Calculated properties

Cu8Al2Si [C2/m] by r2SCAN -> ε_2 at 0.5 eV excluding the intraband (Drude) term 95, ε_2 at 0.75 eV excluding the intraband (Drude) term 43, ε_2 at 1 eV excluding the intraband (Drude) term 19, ε_2 at 1.25 eV excluding the intraband (Drude) term 13, ε_2 at 1.5 eV excluding the intraband (Drude) term 11, ε_2 at 2 eV excluding the intraband (Drude) term 12
Sr4Rh [Cmce] by r2SCAN+rVV10 -> ε_2 at 0.5 eV excluding the intraband (Drude) term 45, ε_2 at 0.75 eV excluding the intraband (Drude) term 40, ε_2 at 1 eV excluding the intraband (Drude) term 26, ε_2 at 1.25 eV excluding the intraband (Drude) term 17, ε_2 at 1.5 eV excluding the intraband (Drude) term 12, ε_2 at 2 eV excluding the intraband (Drude) term 7.4
Zn3Ta [Pm-3m] by r2SCAN -> ε_2 at 0.5 eV excluding the intraband (Drude) term 13, ε_2 at 0.75 eV excluding the intraband (Drude) term 18, ε_2 at 1 eV excluding the intraband (Drude) term 20, ε_2 at 1.25 eV excluding the intraband (Drude) term 18, ε_2 at 1.5 eV excluding the intraband (Drude) term 15, ε_2 at 2 eV excluding the intraband (Drude) term 11
Nb4AuSiC2 [P-6m2] by r2SCAN -> ε_2 at 0.5 eV excluding the intraband (Drude) term 46, ε_2 at 0.75 eV excluding the intraband (Drude) term 52, ε_2 at 1 eV excluding the intraband (Drude) term 51, ε_2 at 1.25 eV excluding the intraband (Drude) term 45, ε_2 at 1.5 eV excluding the intraband (Drude) term 29, ε_2 at 2 eV excluding the intraband (Drude) term 20
In2Zn3Au8 [Cmmm] by r2SCAN -> ε_2 at 3 eV excluding the intraband (Drude) term 5.8, ε_2 at 5 eV excluding the intraband (Drude) term 3.9
Ga2Pt9Hf [P4/mmm] by r2SCAN -> ε_2 at 3 eV excluding the intraband (Drude) term 20, ε_2 at 5 eV excluding the intraband (Drude) term 10
Hf4AgAu [P4/mmm] by r2SCAN -> ε_2 at 0.5 eV excluding the intraband (Drude) term 30, ε_2 at 0.75 eV excluding the intraband (Drude) term 38, ε_2 at 1 eV excluding the intraband (Drude) term 36, ε_2 at 1.25 eV excluding the intraband (Drude) term 25, ε_2 at 1.5 eV excluding the intraband (Drude) term 26, ε_2 at 2 eV excluding the intraband (Drude) term 18
GaIrMnNb [F-43m] by r2SCAN -> ε_2 at 0.5 eV excluding the intraband (Drude) term 58, ε_2 at 0.75 eV excluding the intraband (Drude) term 30, ε_2 at 1 eV excluding the intraband (Drude) term 27, ε_2 at 1.25 eV excluding the intraband (Drude) term 26, ε_2 at 1.5 eV excluding the intraband (Drude) term 21, ε_2 at 2 eV excluding the intraband (Drude) term 20
CoMgSi [Pnma] by r2SCAN -> ε_2 at 0.5 eV excluding the intraband (Drude) term 51, ε_2 at 0.75 eV excluding the intraband (Drude) term 25, ε_2 at 1 eV excluding the intraband (Drude) term 30, ε_2 at 1.25 eV excluding the intraband (Drude) term 35, ε_2 at 1.5 eV excluding the intraband (Drude) term 26, ε_2 at 2 eV excluding the intraband (Drude) term 16
FeVNb2 [P4/mmm] by r2SCAN -> ε_2 at 3 eV excluding the intraband (Drude) term 21, ε_2 at 5 eV excluding the intraband (Drude) term 13
AlCuNiHf [P-3m1] by r2SCAN -> ε_2 at 3 eV excluding the intraband (Drude) term 17, ε_2 at 5 eV excluding the intraband (Drude) term 10
LaPt3Sb [I4mm] by r2SCAN -> ε_2 at 0.5 eV excluding the intraband (Drude) term 28, ε_2 at 0.75 eV excluding the intraband (Drude) term 45, ε_2 at 1 eV excluding the intraband (Drude) term 31, ε_2 at 1.25 eV excluding the intraband (Drude) term 35, ε_2 at 1.5 eV excluding the intraband (Drude) term 26, ε_2 at 2 eV excluding the intraband (Drude) term 16
FeB-type titanium monosilicide [Pnma] by r2SCAN -> ε_2 at 3 eV excluding the intraband (Drude) term 12, ε_2 at 5 eV excluding the intraband (Drude) term 12
Y5Sb4S [I4/m] by r2SCAN+rVV10 -> ε_2 at 0.5 eV excluding the intraband (Drude) term 3.2, ε_2 at 0.75 eV excluding the intraband (Drude) term 1.4, ε_2 at 1 eV excluding the intraband (Drude) term 1.6, ε_2 at 1.25 eV excluding the intraband (Drude) term 5.8, ε_2 at 1.5 eV excluding the intraband (Drude) term 7.2, ε_2 at 2 eV excluding the intraband (Drude) term 9.8
Ga4Zn2Ag3 [P3m1] by r2SCAN -> ε_2 at 3 eV excluding the intraband (Drude) term 7.8, ε_2 at 5 eV excluding the intraband (Drude) term 2.1
Au4CaAs [F-43m] by r2SCAN -> ε_2 at 0.5 eV excluding the intraband (Drude) term 16, ε_2 at 0.75 eV excluding the intraband (Drude) term 26, ε_2 at 1 eV excluding the intraband (Drude) term 24, ε_2 at 1.25 eV excluding the intraband (Drude) term 12, ε_2 at 1.5 eV excluding the intraband (Drude) term 10, ε_2 at 2 eV excluding the intraband (Drude) term 28